Calculated properties

When the recoil ejection of Sr from the surface of bare tetragonal SrTiO3(001), TiO2-ended (21.69 eV Sr recoil perpendicular to and away from the surface, site 1.85 Å below the outermost atom, 12 Sr–O surface bonds, cell area 1.21 nm², 0 K, one run) is calculated with r2SCAN molecular dynamics, the kinetic energy of the Sr along the normal (at 139.5 fs) is 2.74 eV, the kinetic energy of the Sr along the normal (at 160.5 fs) is 2.19 eV and the kinetic energy of the Sr along the normal (at 184.5 fs) is 1.86 eV.